| compound | symmetry | theory | calculated band gap [eV] |
|---|---|---|---|
| C10H16N2O8Pd | P1, triclinic | r2SCANh | 3.8 |